When P in Ge(001) under Br at Δμ = −0.12 eV is calculated with VASP (PBE), the surface energy is 0.349 J/m², the clearing potential is -0.654 eV, the mean surface stress is -0.240 N/m, the distance to a phase boundary is 0.45 eV and the segregation energy is -0.498 eV.
When Br|Ge2Si3|CH3 with 12×10¹² holes per cm² is calculated with our DFT code (LDA, rigid bands), the Stark shift of the gap is 163 meV, the gate voltage is -1.78 V and the capacitance-equivalent thickness is 1.56 nm.
When Zn(OH)2·H2O (P2_1/m, no. 11) is calculated with r2SCAN+rVV10, the density is 2.88 g/cm³, the energy above competing phases is 71 meV/atom and the cohesive energy is 3.59 eV/atom.
When TcCoAl4 (Cmmm, no. 65) is calculated with DFT (r2SCAN), the energy of formation is -0.46 eV/atom.
We ran r2SCAN+rVV10 on ScTi3Sb (P4/nmm, no. 129) and found that its volume is 19.4 Å³/atom.
We ran DFT-PBE on a hexagonal antiperovskite LiBa3N(11-20) slab and found that its surface energy is 0.28 J/m2.
We ran DFT (r2SCAN) on BaTm2NiO5 (P4/mbm) and found that its shear modulus is 89 GPa.
When ilmenite-type MgSnO3 (R-3, no. 148) is calculated with hybrid DFT (HSE06), the calculated band gap is 4.51 eV. As measured, MgSnO3 (phase not stated) has an optical gap of 3.38 eV (film, direct allowed, spray-deposited from 1:1 Mg:Sn solution, annealed at 500 C, Tauc plot).
We ran DFT (r2SCAN) on NaScO2 (P6_3/mmc, no. 194) and found that its hole self-trapping energy is 0.34 eV and its depth of the self-trapped hole's level is 1.10 eV.
We ran DFT (r2SCAN) on cubic Na2S and found that its shear modulus is 20 GPa and its Young's modulus is 49 GPa.
When SrNi2Sb2 (I4/mmm, no. 139) is calculated with r2SCAN+rVV10, the energy of formation is -0.57 eV/atom.
When ZrNi2Si2 (I4/mmm, no. 139) is calculated with DFT (r2SCAN), the energy of formation is -0.84 eV/atom.
We ran DFT (r2SCAN) on LaPd2Ga3 (P6/mmm, no. 191) and found that its net moment is 0.00 μB/atom.
When H in W containing 12 ppm of vacancies at 500 °C and −1 GPa is calculated with our DFT code (LDA) (remark: positive pressure is hydrostatic tension), the migration barrier is 0.153 eV, the trap's binding energy is 1.25 eV, the log10 of the apparent Sieverts' constant in mol/(m³ Pa^½) is -1.22 and the log10 of the permeability in mol/(m s Pa^½) is -12.96.
We ran r2SCAN+rVV10 on a PdInCl7(001) slab (C2/m, no. 12) and found that its surface energy is 0.11 J/m2.
We ran DFT (r2SCAN) on ZrO2: monoclinic ZrO2 with 2 Cl and 1 F added, and 2 O removed, in charge state +1, structure 95081c and found that its energy from the start is -0.64 eV.
We ran DFT (r2SCAN) on Y2Ru2I (P-6m2, no. 187) and found that its density is 6.35 g/cm³, its energy above competing phases is 67 meV/atom, its cohesive energy is 5.06 eV/atom and its states at Fermi level is 0.55 per eV per atom.
We ran DFT (r2SCAN) on orthorhombic Ni4B3 and found that its net moment is 0.00 μB/atom.
We ran DFT (r2SCAN) on K2GeWO6 (Fm-3m, no. 225) and found that its net moment is 0.00 μB/atom.
When Cu2O, doped with 10^16.1 cm⁻³ Na, grown at 1100 °C with anion share 1 and 10^−2 bar of hydrogen, annealed at 650 °C is calculated with VASP (PBEsol) (remark: hydrogen from H2 or its compound with the anion, whichever gives it the lower chemical potential), the acceptor level is 0.145 eV.
When the (100) surface of Ba2Pd6Sb (C2/m) is calculated with DFT (r2SCAN) (remark: perhaps lowered by a distortion), the surface energy is 0.76 J/m2.
We ran DFT (r2SCAN) on Cs2NaBiCl6 (Fm-3m) and found that its electronic permittivity by r2SCAN is 2.97.
When PrCo2Ga7 (I4/mmm, no. 139) is calculated with DFT (r2SCAN), the volume is 17.1 Å³/atom.
When Tb3Ni2Cd3 (Amm2) is calculated with DFT (r2SCAN), the volume is 21.8 Å³/atom.
We ran DFT (r2SCAN) on AlBO3 (C2/c, no. 15) and found that its energy of formation is -2.91 eV/atom.
When RbBr2F (P-6m2, no. 187) is calculated with DFT (r2SCAN), the energy of formation is -1.44 eV/atom.
When MoB2P4 (P6_3mc, no. 186) is calculated with DFT (r2SCAN), the calculated band gap is 0.95 eV.
We ran DFT (r2SCAN) on K3B6O10Br (R3m, no. 160) and found that its net moment is 0.00 μB/atom.
We ran VASP (PBEsol with hybrid band edges) on tantalum-doped WS2 with a dopant concentration of 10^19.5 cm⁻³, grown at 900 °C and anion share 0.75 and found that its log10 of the holes per cm³ is 18.14 and its supersaturation is -0.615 eV.
We ran r2SCAN+rVV10 on half-Heusler ZrPdBi and found that its net moment is 0.00 μB/atom.
We ran our DFT code (PBEsol) on MgO: MgO with 1 B, 1 C and 1 H added, and 1 O removed, in charge state +2, structure 8baa88 and found that its energy from the start is 0.04 eV.
When a LaHSe(10-10) slab (P6_3/mmc, no. 194) is calculated with r2SCAN+rVV10, the surface energy is 0.86 J/m2.